Q: What does LDA give for SrBaAsI (space group R3m) (+1.6% isotropic strain within the (11-20) plane)?
A: The volume is 37 Å³ per atom.

Q: What does HSE06 give for SiC (space group P3m1) ([11-20] axis strained uniaxially by +1.5%)?
A: The lowest optical phonon at the zone centre (negative if imaginary) is 169.9 cm⁻¹.

Task: estimate the PBEsol result for B2 CoGa (space group Pm-3m) (at 3 GPa).
Answer: elastic constant C44 130.7 GPa, Poisson's ratio (Hill average) 0.336, longitudinal speed of sound in a polycrystal 5.838 km/s, transverse speed of sound in a polycrystal 2.904 km/s and elastic Debye temperature 432.5 K

Q: What does r2SCAN give for W2NbCN2 (space group Imm2) (on the lattice of Ta2NbCN2)?
A: The mean distance to the nearest neighbour is 2.066 Å and the mean distance from the W site to its first shell of neighbours is 2.126 Å.

Task: estimate the PBEsol result for GaPSSe3 (space group P1) (on the lattice of AlPSSe3).
Answer: calculated smallest direct gap 1.778 eV

Q: What does MACE-MPA-0 (machine-learned potential) give for GaZr2S4 (space group P2/m)?
A: The formation energy is -1.3 eV per atom.

Q: What does r2SCAN give for W2Ba3N6 (space group I4/mmm)?
A: The lowest optical phonon at the zone centre (negative if imaginary) is -100.2 cm⁻¹.

Q: What does r2SCAN+D3(BJ)-ATM give for ZrLiKF6 (space group P312)?
A: The formation energy is -3.7 eV per atom.